Calculated properties

crystal & symmetry & system & theory & remark & result \\
\hline
hexagonal BN & #194 & layered hexagonal, tensile strain along [101̄0], remaining stress components relaxed to zero & r²SCAN+rVV10 & - & ε_trans along [1̄21̄0] at ε_axial = +15% -1.7 %; ε_trans along [1̄21̄0] at ε_axial = +17.5% -1.7 %; ε_trans along [1̄21̄0] at ε_axial = +20% -1.6 %; ε_trans along [1̄21̄0] at ε_axial = +22.5% -1.3 % \\
the bcc W(110) / Mo-terminated A15 Mo3Si(001) junction & - & listed from the bottom up, matched at 20:6 surface cells, strained by up to 1.7%, each crystal's close-packed rows turned from the last one's by 10° & DFT (r2SCAN) & an idealized interface; a layer is distorted or partly rebuilt; a lower structure may exist & net sheet charge density of the lower W (Bader partitioning) -0.4 e/nm²; net Bader charge per area σ_Bader of the upper Mo₃Si 0.4 e/nm² \\
ZnSe & - & selenium-on-zinc antisite (Se_Zn), net magnetization 1 μB (q = +1), 0 μB (q = 0) & HSE06 + one-dimensional multiphonon theory & such values missed their lab check badly, and real capture can be far faster & σp (direct multiphonon, 300 K, q = 0) 8.3e-16 cm²; σp (direct multiphonon, 150 K, q = 0) 4.7e-16 cm²; σp (direct multiphonon, 450 K, q = 0) 1.2e-15 cm²; hole capture coefficient Cp at 300 K by direct multiphonon capture, initial charge state 0 1e-08 cm³/s; local Arrhenius activation energy of the cross-section for capturing a hole at charge 0, near 300 K 0.02 eV \\
gallium vacancy near the interface of Al₂O₃ with the (110) surface of In₀.₅Ga₀.₅As & - & 1.0 Å into the In0.5Ga0.5As from interface 1, the upper (110) face of In0.5Ga0.5As against Al2O3, at a site bonded to 3 As + 1 O, Fermi level at the VBM of In0.5Ga0.5As, against α-Ga & hybrid DFT (HSE06) & one site in one model; includes a wider rearrangement of the stack; not converged with the cell's size; a hybrid's energy for a metal is a doubtful reference; not checked against measurements & defect formation energy in charge state -1 2.19 eV \\
amorphous oxide of In and Zn in the atomic ratio 1:1 & - & In atom (with a share of the trapped electrons; neighbours O at 2.12, 2.13, 2.14 and 2.24 Å; nearest metal Zn at 2.66 Å; 3.12 Å from the defect) at interstitial H (charge -1; as a hydroxyl; nearest metals In at 2.5 Å, In at 2.7 Å, In at 2.8 Å, In at 2.8 Å and In at 3.1 Å) & r²SCAN ΔSCF & not checked against measurements; a learned potential made the glass; it may ionize in a larger cell; metals trap two of the electrons, and in HSE06 such forms are almost never as stable as charge +1; without the cell's charged background, about 0.2 eV higher per unit of positive charge & In 3d chemical shift in binding energy, referenced to the average of all In sites in the defect-free film -0.74 eV \\
AlN & - & substitutional cobalt impurity at the aluminum site (Co_Al), charge 0, spin 2, about Cs symmetry, nucleus: Al with 4 N at 1.89 to 1.91 Å, 3.06 Å from the atom with the most spin & hybrid DFT (HSE06) & the isotropic part lacks core polarization & isotropic ²⁷Al HFCC 3.22 MHz; axial part b of the aluminum-27 hyperfine interaction (A∥ = A_iso + 2b) 0.86 MHz \\
GaN & - & complex formed by a substitutional silicon impurity at the gallium site and a substitutional magnesium impurity at the gallium site (Si_Ga–Mg_Ga), charge 0, C1 symmetry, local vibrational mode: the 3rd highest of 9, mainly a stretch of N-Si & PBEsol at r²SCAN's lattice & may lie within the host's longitudinal optical band & harmonic frequency 746 cm⁻¹ \\
shorted MIM structure with ruthenium-terminated RuAl(001) plates and a (001)-oriented P4mm KNbO₃ insulator & - & thickness 16 cation planes, NbO₂ at the lower interface and KO at the upper, CsCl-type RuAl electrodes at the film's in-plane lattice constant, abrupt interfaces, one domain, P↓ pointing away from the top interface & r²SCAN+rVV10 & the same calculation in HSE06 missed its lab check; the electrode is strained by up to 5.8%; sensitive to the k-mesh; carriers spilled into the film in r2SCAN+rVV10, so barriers and fields reflect a pinned band edge, not the interface & electron barrier height for polarization directed away from the interface 0.13 eV; Schottky barrier for electrons ΦBn (P toward the contact) -0.38 eV; hole Schottky barrier height with polarization pointing away from the interface 1.85 eV; φBp at the interface where P points from the film into the electrode 2.36 eV \\
α-cristobalite SiO2(101) with 4.9 single silanols per nm² & - & reaction La-O-H* + Zr(NMe2)4 → La-O-Zr(NMe2)3* + HNMe2 (next cycle's ligand exchange; following O-H* + LaCp3 → O-La(C5H5)2* + CpH and then O-La(C5H5)2* + H2O → O-La(C5H5)(OH)* + CpH and then O-La(C5H5)(OH)* + H2O → O-La(OH)2* + CpH; the grafted La is bonded to two O and two OH of the surface), 1.63 nm² cell & HSE06-D3(BJ)//r²SCAN+rVV10 & r2SCAN+rVV10 missed its lab check on barriers; a barrierless path may exist; a lower path may exist; other bonds change too; the starting surface has a lower form & E(TS) − E(adsorbed reactants) 0.92 eV \\
first transition state of In-N bond breaking in the aqueous etching of InN by HF (modeled with the In(NH₂)₂(NH₃)-NHIn(NH₂)₂(NH₃) cluster) & - & 3 further explicit waters, etchant at 1 mol/L, a path on which the metal first binds the new group; at this point: In-F forms & ωB97M-V/SMD//B3LYP-D4 & - & In-N Wiberg bond order (bond to the leaving group) 0.46; IAO partial charge of the central In 1.44 e; leaving-nitrogen IAO charge -1.00 e; forming-bond In–F Wiberg index 0.13 \\
CH3N adsorbed on Pt(111) & - & - & rev-vdW-DF2 & - & smallest bond length between N of the adsorbate and Pt of the surface 2.01 angstrom; d(C–H) in the adsorbate 1.10 angstrom; d(C–N) in the adsorbate 1.46 angstrom \\
HfZrO₄ & #7 & complex formed by a substitutional tungsten impurity at the hafnium site and a substitutional magnesium impurity at the hafnium site (W_Hf–Mg_Hf), polar orthorhombic phase, Hf and Zr in alternate (001) planes, charge -2, spin 1, about C1 symmetry, nucleus: W with 7 O at 2.02 to 2.29 Å, part of the defect and with the most spin & hybrid DFT (HSE06) & transition-metal guests' couplings missed their lab check; the orbital term is left out, and may be large; the isotropic part lacks core polarization; in a test radical the isotropic part was over 25% off the all-electron value & axial hyperfine parameter b for ¹⁸³W (with A∥ = a + 2b) 9.70 MHz \\
2H-MoTe2 & P63/mmc & interstitial Ti & r²SCAN+rVV10 & - & net atomic charge of Ti from Bader analysis, defect charge state +2 1.26 e; net atomic charge of Ti from Bader analysis, defect charge state 0 1.20 e; net atomic charge of Ti from Bader analysis, defect charge state -1 1.27 e; net atomic charge of Ti from Bader analysis, defect charge state -2 1.27 e \\
pristine β-Si₃N₄(0001) & - & band of the rock of CH3 bonded to C (mixed with the rock of CH3 bonded to N; rock of CH2 bonded to C and N; the highest in wavenumber of 3 such; 2 modes per cell) at the reacting site after the step Hf(NEtMe)4 → Hf(NEtMe)3* + NEtMe*, A_cell = 1.5 nm² & rev-vdW-DF2 & not checked against measurements; the product may have lower forms & infrared intensity I⊥ (per cell, field perpendicular to the surface plane) 5.5 km/mol \\
monoclinic HfO2 & P21/c & Co on Hf's site, charge -2, 3 unpaired electrons & DFT (r2SCAN) & - & minimum principal value of the onsite force-constant tensor Φii of the cobalt atom 6.8 eV/Å²; middle eigenvalue of the on-site force-constant matrix of Co 8.4 eV/Å²; largest eigenvalue of the on-site force-constant matrix of Co 9.9 eV/Å² \\
m-HfO₂(001)/a-SiO₂ heterostructure & - & O vacancy (charge +2; 6.2 Å into the amorphous SiO2 from the interface; nearest its centre are Si at 2.1 Å, O at 2.3 Å and O at 2.5 Å) in a stack & PBEsol on HSE06 geometries & atoms' shifts narrowly missed their lab check; one small model of the interface; includes a wider rearrangement of the stack; atoms move off their sites & defect-induced initial-state Si 2p core-level shift for one atom 2.1 Å from the defect center 2.47 eV; defect-induced initial-state O 1s core-level shift for one atom 2.3 Å from the defect center 2.27 eV; defect-induced initial-state O 1s core-level shift for one atom 2.5 Å from the defect center 0.79 eV; defect-induced initial-state O 1s core-level shift for one atom 2.7 Å from the defect center 2.15 eV; defect-induced initial-state Si 2p core-level shift for one atom 2.7 Å from the defect center 0.82 eV; defect-induced initial-state O 1s binding-energy shift for one atom 2.8 Å from the defect center (3rd highest value among 3 site types at that distance) 0.36 eV \\
cubic ScAl & #221 & silver diffusion via vacancies, replacing aluminum, with an aluminum-site vacancy as its partner & DFT (r2SCAN) & - & net Bader charge of the Ag atom in the transition state -1.53 e; transition-state silver magnetic moment 0 Bohr magnetons; saddle-point relaxation volume 11.5 Å^3; shortest Ag-Sc interatomic distance at the saddle point 2.86 angstrom; shortest Ag-Al interatomic distance at the saddle point 3.15 angstrom \\
AlH3(N(CH3)3) adsorbed on Al/Ir-terminated IrAl(110) precovered with 3.9 Al per nm² & - & lateral cell area: 1.02 nm² & r²SCAN+rVV10//rev-vdW-DF2 & the same calculation in rev-vdW-DF2 missed its lab check on clean surfaces; the surface itself rearranges & adsorbate binding energy (negative = attractive) -2.32 eV \\
InP & - & complex formed by a phosphorus vacancy and a substitutional silicon impurity at the indium site (V_P–Si_In), q = 0 & DFT (r2SCAN) & the vacancy's electrons may be shared out unevenly & mean Bader charge on 2 In atoms at 2.8 Å from the defect centre 0.60 e; Bader charge of one P atom 3.0 Å from the defect center -0.97 e; mean Bader charge on 2 P atoms at 3.1 Å from the defect centre -0.97 e; Bader charge of one In atom 3.4 Å from the defect center 0.75 e; mean Bader charge on 2 P atoms at 4.1 Å from the defect centre -0.81 e; mean Bader charge on 2 In atoms at 4.2 Å from the defect centre 0.82 e \\
the reaction acac* + H2O* → Hacac* + OH* on Rh(100) & - & Hacac: acetylacetone (enol), acac: acetylacetonate & rev-vdW-DF2 & - & d(O–H) at the transition state for the bond being cleaved 1.21 angstrom; O···H distance in the TS geometry (bond making) 1.25 angstrom; magnitude of the imaginary frequency at the transition state in the rigid-slab approximation 859 cm⁻¹; Bader charge on the adsorbate in the transition state (net) -0.94 e; zero-point energy contribution to the forward activation barrier -0.10 eV \\
anosovite-type Ta₃N₅ & - & substitutional iridium impurity at the tantalum site (Ir_Ta), 8f Wyckoff site, 6 N neighbours, mean distance 2.09 Å & r²SCAN with HSE06 band edges & spin-orbit coupling matters here, and is left out; less sure for a partly filled d or f shell; a charge may not be stable; an unsure finite-size correction & trap level Et − Ev (+6/+5) 0.23 eV; trap depth Ec − Et (+6/+5) 2.04 eV \\
bare tetragonal SrTiO3(001), SrO-ended & - & ordered monolayer of the phosphonic acid C18H39O3P (R-PO(OH)2 → RPO3H* + H*, R = octadecyl, H* on a surface anion), 2.2 molecules per nm², 2 per cell & BEEF-vdW on rev-vdW-DF2 geometries & not checked against measurements; protons moved, so the layer isn't quite the equation's product; includes a rearrangement of the surface & average reaction energy per adsorbate (uncoated surface and gas as reference, negative = favourable) -4.35 eV \\
wurtzite Al0.75Sc0.25N with Be on 2.08% of the cation sites and O on 2.08% of the anion sites & - & stress-free, one quasi-random Al35Sc12BeN47O cell, lowest unconstrained path found for polarization reversal in 48 formula units & DFT (LDA) & not checked against measurements & polarization switching barrier 65.2 meV per formula unit \\
additional C atom in a-Ru₇₂B₂₈ & - & in one cell, at the highest saddle of the easiest endless path, with nearby atoms Ru 1.87, Ru 1.91, Ru 1.96, Ru 2.22 Å away, without zero-point energy & RPBE on rescaled r²SCAN geometries & not checked against measurements; for H in metallic glasses such barriers are mostly above the measured ones; a learned potential made the glass & permeation barrier per C atom with respect to diamond 1.81 eV \\